DFT results

[r²SCAN] low-density a-InGaZnO₄ (ρ = 5.53 g/cm³), O atom (bonded to 2 In and 1 Ga; 2.84 Å from the defect) at interstitial H (charge +1; as a hydroxyl; nearest metals Ga at 2.4 Å, Ga at 2.6 Å, Zn at 2.6 Å, Zn at 2.9 Å and Ga at 3.0 Å) (remark: such values missed their lab check; a learned potential made the glass): nuclear quadrupole coupling constant C_Q of ¹⁷O = 4.33 MHz, η (EFG) = 0.42